Calculated properties

1. H-terminated Si(110) (one H per surface Si) after addition of 1.6 HF per nm², recoil ejection of H from the surface, H bonded to 1 surface Si atom and 0.71 Å lower than the highest atom, initial velocity along the outward normal, 1.25 nm² supercell, T = 0 K: r2SCAN+rVV10 on r2SCAN geometries (remark: the same calculation in r2SCAN missed its lab check on differences between elements' cohesive energies) frozen-atom removal energy (to take neutral H far away with every atom frozen) 3.90 eV